Simulation summary

Sc4IrAu [P4/mmm], on the lattice of Ti4IrAu / PBEsol+SOC (remark: doubtful: a missing or small moment may come from starting with too little spin, or none) / net spin moment 0.00 μ_B/atom